Calculated properties

| Compound | Case | Theory | Remark | Nuclear quadrupole coupling constant C_Q of ²H [MHz] | Asymmetry parameter of the nuclear quadrupole interaction |
|---|---|---|---|---|---|
| In-Ga-O in the amorphous phase (In:Ga at. ratio 1:5) | H atom (neighbours Ga at 1.58 Å (which has 3 O); nearest O at 2.62 and 2.67 Å; H at 2.23 Å) at an O vacancy holding two H (charge 0; as two H on metals; the missing O was bonded to 3 Ga; nearest metals Ga at 1.9 Å, Ga at 2.0 Å, Ga at 2.1 Å, Ga at 3.7 Å and Ga at 3.9 Å) | LAK on r2SCAN geometries | such values missed their lab check, which had only other elements; a learned potential made the glass | 0.074 | 0.13 |
| amorphous InGaZnO_x (In/Ga/Zn molar ratio 2/1/3) | H atom (of a hydroxyl; nearest O at 0.972 and 2.11 Å; its O has Ga at 2.04 Å (which has 5 O), Zn at 2.17 Å (6 O), In at 2.36 Å (5 O)) at interstitial H (charge +1; as a hydroxyl; nearest metals Ga at 2.5 Å, In at 2.5 Å, Ga at 2.8 Å, Zn at 2.9 Å and In at 2.9 Å) | HSE06 on r2SCAN geometries | such values missed their lab check, which had only other elements; a learned potential made the glass | 0.277 | 0.07 |
| amorphous Ga2O3 | H atom (of a hydroxyl; nearest O at 1.035 and 1.44 Å; its O has Ga at 1.89 Å (which has 4 O), Ga at 2.00 Å (4 O)) at an O vacancy holding two H (charge +2; as one H on metal and a hydroxyl; the missing O was bonded to 3 Ga; nearest metals Ga at 1.8 Å, Ga at 1.8 Å, Ga at 2.3 Å, Ga at 2.9 Å and Ga at 3.3 Å) | LAK on r2SCAN geometries | such values missed their lab check, which had only other elements; a learned potential made the glass | 0.122 | 0.17 |
| amorphous InGaZnO_x (In/Ga/Zn molar ratio 10/1/1) | H atom (neighbours Ga at 1.64 Å (which has 4 O), In at 2.14 Å (5 O); nearest O at 2.64 and 2.72 Å) at an O vacancy holding one H (charge +1; as H on metal; the missing O was bonded to 3 In and 1 Ga; nearest metals Ga at 1.8 Å, In at 2.2 Å, In at 2.5 Å, In at 2.8 Å and In at 3.6 Å) | r²SCAN | such values missed their lab check, which had only other elements; a learned potential made the glass; the structure isn't a minimum in HSE06 | 0.065 | 0.12 |
| Ga-Zn-O in the amorphous phase (Ga:Zn at. ratio 2:1) | H atom (neighbours Ga at 1.54 Å (which has 3 O), Zn at 2.16 Å (4 O); nearest O at 2.37 and 2.79 Å) at interstitial H (charge -1; as H on metal; nearest metals Ga at 1.5 Å, Zn at 2.2 Å, Ga at 2.7 Å, Ga at 3.2 Å and Zn at 3.7 Å) | HSE06 on r2SCAN geometries | such values missed their lab check, which had only other elements; a learned potential made the glass; usually not the lowest form at this charge | 0.081 | 0.11 |
| amorphous In-Ga-Zn oxide (In:Ga:Zn = 4:2:3) | H atom (of a hydroxyl; nearest O at 0.978 and 2.08 Å; its O has In at 2.15 Å (which has 5 O), In at 2.34 Å (6 O), In at 2.52 Å (5 O)) at interstitial H (charge +1; as a hydroxyl; nearest metals In at 2.6 Å, In at 2.7 Å, In at 2.8 Å, In at 2.9 Å and Ga at 3.1 Å) | LAK on r2SCAN geometries | such values missed their lab check, which had only other elements; a learned potential made the glass | 0.259 | 0.06 |
| amorphous In-Ga-Zn oxide (In:Ga:Zn = 3:1:1) | H atom (neighbours Ga at 1.56 Å (which has 3 O), In at 2.23 Å (5 O); nearest O at 2.56 and 2.61 Å) at an O vacancy holding one H (charge +1; as H on metal; the missing O was bonded to 2 In, 1 Ga and 1 Zn; nearest metals Ga at 1.7 Å, In at 2.2 Å, In at 2.3 Å, Zn at 2.7 Å and Ga at 3.2 Å) | r²SCAN | such values missed their lab check, which had only other elements; a learned potential made the glass; includes a lasting rearrangement of the glass | 0.088 | 0.11 |
| amorphous InGaZnO_x (In/Ga/Zn molar ratio 3/2/1) | H atom (neighbours Ga at 1.53 Å (which has 3 O), In at 2.32 Å (6 O); nearest O at 2.26 and 2.78 Å) at interstitial H (charge -1; as H on metal; nearest metals Ga at 1.5 Å, In at 2.3 Å, Ga at 3.4 Å, Ga at 3.7 Å and Zn at 3.8 Å) | r²SCAN | such values missed their lab check, which had only other elements; a learned potential made the glass; usually not the lowest form at this charge; includes a lasting rearrangement of the glass | 0.087 | 0.11 |
| amorphous In-Ga oxide (In:Ga = 1:1) | H atom (of a hydroxyl; nearest O at 1.040 and 1.44 Å; its O has Ga at 1.89 Å (which has 4 O), In at 2.16 Å (5 O), In at 2.61 Å (6 O)) at interstitial H (charge +1; as a hydroxyl; nearest metals Ga at 2.4 Å, Ga at 2.7 Å, In at 2.8 Å, In at 2.8 Å and In at 2.8 Å) | LAK on r2SCAN geometries | such values missed their lab check, which had only other elements; a learned potential made the glass | 0.111 | 0.10 |
| Ga-Zn-O in the amorphous phase (Ga:Zn at. ratio 5:1) | H atom (of a hydroxyl; nearest O at 1.001 and 1.61 Å; its O has Ga at 1.89 Å (which has 5 O), Ga at 1.89 Å (4 O)) at interstitial H (charge -1; as a hydroxyl; nearest metals Ga at 2.4 Å, Ga at 2.5 Å, Ga at 2.5 Å, Ga at 2.6 Å and Zn at 2.6 Å) | HSE06 on r2SCAN geometries | such values missed their lab check, which had only other elements; a learned potential made the glass; metals trap two of the electrons; includes a lasting rearrangement of the glass | 0.185 | 0.17 |
| low-density a-InGaZnO4 (ρ = 5.24 g/cm³) | H atom (neighbours Zn at 1.72 Å (which has 3 O), In at 1.84 Å (4 O); nearest O at 2.89 and 2.90 Å) at an O vacancy holding two H (charge 0; as two H on metals; the missing O was bonded to 1 In, 1 Ga and 1 Zn; nearest metals Ga at 1.7 Å, Zn at 2.0 Å, In at 2.6 Å, Zn at 3.0 Å and In at 3.6 Å) | HSE06 on r2SCAN geometries | such values missed their lab check, which had only other elements; a learned potential made the glass; includes a lasting rearrangement of the glass | 0.066 | 0.30 |
| amorphous In-Ga-Zn oxide (In:Ga:Zn = 1:3:6) | H atom (of a hydroxyl; nearest O at 0.989 and 1.76 Å; its O has Zn at 2.02 Å (which has 4 O), Zn at 2.08 Å (4 O), In at 2.46 Å (5 O)) at interstitial H (charge +1; as a hydroxyl; nearest metals Zn at 2.2 Å, Zn at 2.4 Å, Ga at 2.4 Å, In at 2.7 Å and Zn at 2.8 Å) | HSE06 on r2SCAN geometries | such values missed their lab check, which had only other elements; a learned potential made the glass | 0.225 | 0.04 |
| amorphous In-Ga-Zn oxide (In:Ga:Zn = 5:1:6) | H atom (neighbours Zn at 1.61 Å (which has 3 O), Zn at 1.76 Å (3 O); nearest O at 2.71 and 2.79 Å) at an O vacancy holding two H (charge 0; as two H on metals; the missing O was bonded to 1 In and 2 Zn; nearest metals Zn at 1.9 Å, In at 2.1 Å, Zn at 2.1 Å, Zn at 2.8 Å and Zn at 3.0 Å) | HSE06 on r2SCAN geometries | such values missed their lab check, which had only other elements; a learned potential made the glass; includes a lasting rearrangement of the glass | 0.087 | 0.07 |
| In-Zn-O in the amorphous phase (In:Zn at. ratio 1:2) | H atom (neighbours In at 1.90 Å (which has 5 O), In at 1.94 Å (5 O); nearest O at 2.50 and 2.58 Å) at an O vacancy holding one H (charge +1; as H on metal; the missing O was bonded to 2 In and 2 Zn; nearest metals Zn at 1.9 Å, In at 2.0 Å, Zn at 2.3 Å, In at 2.4 Å and Zn at 3.3 Å) | HSE06 on r2SCAN geometries | such values missed their lab check, which had only other elements; a learned potential made the glass | 0.066 | 0.09 |
| In-Ga-O in the amorphous phase (In:Ga at. ratio 3:1) | H atom (neighbours In at 1.95 Å (which has 4 O), In at 2.07 Å (5 O), In at 2.08 Å (4 O), In at 2.43 Å (6 O); nearest O at 2.38 and 2.39 Å) at interstitial H (charge -1; as H on metal; nearest metals In at 2.0 Å, In at 2.1 Å, In at 2.1 Å, In at 2.4 Å and In at 4.0 Å) | HSE06 on r2SCAN geometries | such values missed their lab check, which had only other elements; a learned potential made the glass; usually not the lowest form at this charge; the sign means little, as η is near 1 | -0.023 | 0.90 |
| amorphous InGaZnO_x (In/Ga/Zn molar ratio 5/1/3) | H atom (of a hydroxyl; nearest O at 0.987 and 1.89 Å; its O has Zn at 2.06 Å (which has 4 O), Zn at 2.09 Å (4 O), In at 2.27 Å (4 O)) at an O vacancy holding two H (charge +2; as one H on metal and a hydroxyl; the missing O was bonded to 2 In, 1 Ga and 1 Zn; nearest metals In at 2.2 Å, Zn at 2.2 Å, In at 2.3 Å, Ga at 2.3 Å and In at 3.4 Å) | LAK on r2SCAN geometries | such values missed their lab check, which had only other elements; a learned potential made the glass | 0.233 | 0.02 |
| amorphous In-Zn oxide (In:Zn = 1:1) | H atom (of a hydroxyl; nearest O at 1.009 and 1.62 Å; its O has Zn at 2.00 Å (which has 4 O), In at 2.20 Å (5 O), In at 2.22 Å (5 O)) at an O vacancy holding two H (charge +2; as one H on metal and a hydroxyl; the missing O was bonded to 2 In and 2 Zn; nearest metals Zn at 1.9 Å, In at 2.1 Å, Zn at 2.6 Å, In at 3.0 Å and In at 3.6 Å) | HSE06 on r2SCAN geometries | such values missed their lab check, which had only other elements; a learned potential made the glass | 0.170 | 0.02 |
| amorphous In-Ga-Zn oxide (In:Ga:Zn = 2:3:1) | H atom (neighbours In at 1.91 Å (which has 6 O), In at 2.06 Å (6 O); nearest O at 2.55 and 2.59 Å) at an O vacancy holding one H (charge +1; as H on metal; the missing O was bonded to 3 In and 1 Ga; nearest metals In at 2.3 Å, In at 2.4 Å, Ga at 2.4 Å, In at 2.5 Å and Ga at 2.8 Å) | LAK on r2SCAN geometries | such values missed their lab check, which had only other elements; a learned potential made the glass | 0.032 | 0.63 |
| In-Ga-O in the amorphous phase (In:Ga at. ratio 2:1) | H atom (neighbours Ga at 1.58 Å (which has 3 O), In at 2.28 Å (5 O); nearest O at 2.49 and 2.68 Å) at interstitial H (charge -1; as H on metal; nearest metals Ga at 1.6 Å, In at 2.3 Å, In at 2.9 Å, In at 3.5 Å and In at 3.6 Å) | HSE06 on r2SCAN geometries | such values missed their lab check, which had only other elements; a learned potential made the glass; usually not the lowest form at this charge; includes a lasting rearrangement of the glass | 0.069 | 0.18 |
| In-Ga-O in the amorphous phase (In:Ga at. ratio 1:2) | H atom (of a hydroxyl; nearest O at 0.984 and 1.72 Å; its O has Ga at 1.94 Å (which has 4 O), In at 2.13 Å (6 O)) at interstitial H (charge -1; as a hydroxyl; nearest metals Ga at 2.5 Å, In at 2.6 Å, Ga at 2.8 Å, In at 2.9 Å and Ga at 2.9 Å) | LAK on r2SCAN geometries | such values missed their lab check, which had only other elements; a learned potential made the glass; metals trap two of the electrons, and in HSE06 such forms are almost never as stable as charge +1; includes a lasting rearrangement of the glass | 0.229 | 0.11 |
| amorphous InGaZnO_x (In/Ga/Zn molar ratio 1/4/1) | H atom (neighbours Zn at 1.67 Å (which has 4 O), In at 1.82 Å (5 O); nearest O at 2.44 and 2.55 Å) at interstitial H (charge -1; as H on metal; nearest metals Zn at 1.7 Å, In at 1.8 Å, Ga at 2.8 Å, Ga at 2.9 Å and Ga at 3.4 Å) | HSE06 on r2SCAN geometries | such values missed their lab check, which had only other elements; a learned potential made the glass; usually not the lowest form at this charge | 0.079 | 0.17 |
| amorphous InGaZnO_x (In/Ga/Zn molar ratio 1/1/2) | H atom (of a hydroxyl; nearest O at 0.970 and 2.43 Å; its O has In at 2.18 Å (which has 6 O), In at 2.19 Å (6 O)) at interstitial H (charge +1; as a hydroxyl; nearest metals In at 2.7 Å, In at 2.8 Å, Zn at 2.9 Å, Zn at 2.9 Å and Ga at 3.1 Å) | HSE06 on r2SCAN geometries | such values missed their lab check, which had only other elements; a learned potential made the glass | 0.290 | 0.03 |
| amorphous InGaZnO_x (In/Ga/Zn molar ratio 1/1/4) | H atom (neighbours Zn at 1.63 Å (which has 3 O), Zn at 1.67 Å (3 O); nearest O at 2.41 and 2.85 Å) at an O vacancy with one H 3.4 Å away (charge -1; as H on metal; the missing O was bonded to 1 Ga and 2 Zn; the metals nearest to the vacant site are Zn at 1.6 Å, Zn at 1.7 Å, Zn at 2.1 Å, Zn at 2.2 Å and Zn at 3.3 Å) | HSE06 on r2SCAN geometries | such values missed their lab check, which had only other elements; a learned potential made the glass; it may ionize in a larger cell; metals trap two of the electrons, and in HSE06 such forms are almost never as stable as charge +1; includes a lasting rearrangement of the glass | 0.082 | 0.20 |
| In-Zn-O in the amorphous phase (In:Zn at. ratio 1:5) | H atom (neighbours Zn at 1.79 Å (which has 3 O), Zn at 1.82 Å (3 O), Zn at 2.00 Å (3 O); nearest O at 2.69 and 2.77 Å) at an O vacancy holding one H (charge -1; as H on metal; the missing O was bonded to 1 In and 3 Zn; nearest metals Zn at 1.8 Å, Zn at 2.0 Å, Zn at 2.2 Å, In at 2.7 Å and Zn at 3.0 Å) | HSE06 on r2SCAN geometries | such values missed their lab check, which had only other elements; a learned potential made the glass; it may ionize in a larger cell; metals trap two of the electrons, and in HSE06 such forms are almost never as stable as charge +1; includes a lasting rearrangement of the glass | -0.032 | 0.19 |
| amorphous Ga-Zn oxide (Ga:Zn = 1:5) | H atom (neighbours Zn at 1.66 Å (which has 3 O), Zn at 1.67 Å (3 O); nearest O at 2.71 and 2.74 Å) at an O vacancy holding one H (charge +1; as H on metal; the missing O was bonded to 4 Zn; nearest metals Zn at 1.9 Å, Zn at 2.0 Å, Zn at 2.0 Å, Zn at 2.4 Å and Zn at 3.1 Å) | LAK on r2SCAN geometries | such values missed their lab check, which had only other elements; a learned potential made the glass | 0.059 | 0.54 |
| amorphous InGaZnO_x (In/Ga/Zn molar ratio 1/2/1) | H atom (of a hydroxyl; nearest O at 0.973 and 2.03 Å; its O has Ga at 1.87 Å (which has 4 O), Zn at 2.28 Å (3 O), In at 2.41 Å (6 O)) at interstitial H (charge -1; as a hydroxyl; nearest metals Zn at 2.2 Å, Ga at 2.2 Å, In at 2.7 Å, Zn at 2.8 Å and Ga at 3.1 Å) | r²SCAN | such values missed their lab check, which had only other elements; a learned potential made the glass; metals trap two of the electrons, and in HSE06 such forms are almost never as stable as charge +1 | 0.275 | 0.04 |